DFT results

We ran r²SCAN on K2GeH6 [Fm-3m] and found that its theoretical electronic band gap is 1.4 eV.
We ran DFT-LDA on AlTa [#65] and found that its theoretical electronic band gap is 0.0 eV. As measured, AlTa (phase not stated) has a band gap of 0 eV (metallic, no gap).